Simulation summary

* gas-phase dissociative ionization e⁻ + GeMe3(NH2) → GeMe3⁺ + NH2 + 2 e⁻: CCSD(T)//ωB97X-D3(BJ) (remark: not checked against measurements) 0 K thermochemical limit for the reaction 10.18 eV
* I⁻ formation via the gas-phase ion-pair process NI + e → I⁻ + N⁺ + e: ωB97M-V//ωB97X-D3(BJ) (remark: not checked against measurements) 0 K thermochemical limit for the reaction 13.15 eV
* gas-phase dissociative electron attachment e⁻ + AlHMe2 → AlHMe⁻ + CH3: B2GP-PLYP-D3(BJ)//ωB97X-D3(BJ) (remark: not checked against measurements) 0 K thermochemical limit for the reaction 2.64 eV
* the gas-phase dissociative electron attachment e⁻ + Ti(NH2)(NMe2)2 → Ti(NH2)(NMe2)⁻ + NMe2: B2GP-PLYP-D3(BJ)//ωB97X-D3(BJ) (remark: not checked against measurements; spin-contaminated) 0 K thermochemical limit for the reaction 3.43 eV
* the gas-phase dissociative ionization e⁻ + Hf(OMe)2 → Hf(OMe) + OCH3⁺ (rearranged) + 2 e⁻: PBE0-D3(BJ)//ωB97X-D3(BJ) (remark: not checked against measurements) 0 K thermochemical limit for the reaction 12.33 eV
* the gas-phase dissociative ionization e⁻ + InF(NH2)2 → InF(NH2) + NH2⁺ + 2 e⁻: r2SCAN-D4//ωB97X-D3(BJ) (remark: not checked against measurements) 0 K thermochemical limit for the reaction 13.77 eV
* dissociative electron attachment to gas-phase Rh(PF₃) giving PF₃⁻ and Rh: ωB97M-V//ωB97X-D3(BJ) (remark: not checked against measurements; a ground state's spin is unsure; an atom's spin-orbit lowering may be too small) 0 K thermochemical limit for the reaction 2.63 eV
* the gas-phase dissociative ionization e⁻ + PS2 → PS + S⁺ + 2 e⁻: CCSD(T)//ωB97X-D3(BJ) (remark: not checked against measurements) 0 K thermochemical limit for the reaction 13.32 eV
* gas-phase dissociative electron attachment e⁻ + SnMe3(CH2SiMe3) → SnMe3 + CH2SiMe3⁻: PBE0-D3(BJ)//ωB97X-D3(BJ) (remark: not checked against measurements) 0 K thermochemical limit for the reaction 2.22 eV
* gas-phase dissociative electron attachment e⁻ + Al(tBu)Cl2 → AlCl2 + tBu⁻: B2GP-PLYP-D3(BJ)//ωB97X-D3(BJ) (remark: not checked against measurements) 0 K thermochemical limit for the reaction 3.12 eV
* gas-phase dissociative ionization e⁻ + HMe-amd → CH3NHCNCH3⁺ + CH3 + 2 e⁻, parent molecule: N,N'-dimethylacetamidine: CCSD(T)//ωB97X-D3(BJ) 0 K thermochemical limit for the reaction 9.50 eV
* gas-phase EI fragmentation HfBr₂ + e⁻ → [HfBr]⁺ + Br + 2e⁻: B2GP-PLYP-D3(BJ)//ωB97X-D3(BJ) (remark: not checked against measurements) 0 K thermochemical limit for the reaction 11.53 eV
* gas-phase dissociative ionization e⁻ + Sn(nBu)Cl2 → Sn(nBu)Cl + Cl⁺ + 2 e⁻: PBE0-D3(BJ)//ωB97X-D3(BJ) (remark: not checked against measurements) 0 K thermochemical limit for the reaction 15.60 eV
* the gas-phase dissociative ionization e⁻ + Zr(OiPr) → Zr + OiPr⁺ (rearranged) + 2 e⁻: CCSD(T)//ωB97X-D3(BJ) (remark: not checked against measurements; an atom's spin-orbit lowering may be too small) 0 K thermochemical limit for the reaction 10.73 eV
* dissociative ionization of gaseous SrI by electron impact to form Sr⁺ + I + 2 e⁻: CCSD(T)//ωB97X-D3(BJ) (remark: not checked against measurements; the neutral has a lower form) 0 K thermochemical limit for the reaction 8.44 eV
* the gas-phase dissociative ionization e⁻ + TaOCl2 → TaCl2 + O⁺ + 2 e⁻: ωB97M-V//ωB97X-D3(BJ) (remark: not checked against measurements; a ground state's spin is unsure) 0 K thermochemical limit for the reaction 21.82 eV